Calculations on an O vacancy with added N near the interface of orthorhombic Hf0.5Zr0.5O2(100) on amorphous Al2O3 (0.0 Å into the amorphous Al2O3 from interface 1) with HISS (remark: one site in one model; not checked against measurements) yield an energy gain on capture of a free N atom (positive if bound) without change of the charge state +1 of 3.88 eV, an energy gain on capture of a free N atom (positive if bound) without change of the charge state 0 of 6.23 eV, an energy gain on capture of a free N atom (positive if bound) without change of the charge state -1 of 9.05 eV and a binding energy (positive if bound) relative to a free N atom (Fermi level at the CBM of orthorhombic Hf0.5Zr0.5O2) of 9.05 eV.
With HISS, we obtain for V_O with added N near the a-HfO2/a-InGaZn4O7 interface (0.2 Å deep in a-HfO2, measured from interface 1) (remark: one site in one model; includes a wider rearrangement of the stack; not checked against measurements) an energy gain on capture of a free N atom (positive if bound) without change of the charge state +1 of 5.02 eV.